## FeAlO3 (0001) (R3c)
r2SCAN+U results
surface energy: 1.70 J/m2

## BaTi6O13 (P-1)
HSE06 results
calculated least direct gap: 4.34 eV

## NaLi3Cu2Sn2 (P3m1)
r2SCAN results
net moment: 0.00 μB/atom

## V4SiC3 (P63/mmc)
isotropic Eliashberg theory in r2SCAN results
superconducting temperature by isotropic Eliashberg theory in r2SCAN, with any correction for spin-orbit coupling: 12.1 K

## zinc bromide (ZnBr2) (Ibam)
HSE06+D3 results
calculated least direct gap: 4.77 eV
calculated band gap with spin-orbit coupling: 4.60 eV
density: 4.16 g/cm³
energy above competing phases: 36 meV/atom
measured: ZnBr2 (I41/acd): density 4.22 g/cm³

## CdGa2SiP4 (I-42m), temperature: 300
Boltzmann equation in r2SCAN results
mean lattice thermal conductivity in r2SCAN at 300 K: 23.7 W/(m K)
lattice thermal conductivity in its worst direction at 300 K by the Boltzmann equation in r2SCAN: 20.84 W/(m K)
ratio of the best direction's lattice thermal conductivity to the worst's at 300 K by the Boltzmann equation in r2SCAN: 1.21
mean width of the phonons, as a share of their frequency, at 300 K by the Boltzmann equation in r2SCAN: 0.67 %
share of the lattice thermal conductivity that is tunnelling between modes at 300 K by the Boltzmann equation in r2SCAN: 0.29 %

## CdZnSeS (P3m1)
r2SCAN+rVV10 results
volume: 23.7 Å³/atom

## Mn3Al3Si2N8 (P3m1)
r2SCAN results
net moment: 0.00 μB/atom

## TiSeS (P6_3mc), non-spin-polarized
r2SCAN+rVV10 results
volume: 20.5 Å³/atom

## PbBi4Se (P3m1)
r2SCAN+rVV10 results
net moment: 0.00 μB/atom

## Zr10Al9C16 (P6_3mc)
r2SCAN results
calculated band gap: 0.00 eV

## Li3Se4 (C2/m)
r2SCAN+D4 results
volume: 22.0 Å³/atom

## Rb4BeP2 (R-3m)
an NMR calculation (GIPAW in r2SCAN-L) results
largest span of ³¹P's shielding: 146 ppm

## spinel CuCr2Te4
r2SCAN results
energy of formation: -0.41 eV/atom

## SrIr2Sb2 (P4/nmm), (103) surface
r2SCAN results
work function: 3.91 eV

## Zr5SnTe2 (I4/mcm), (112) surface
r2SCAN+rVV10 results
surface energy: 1.40 J/m2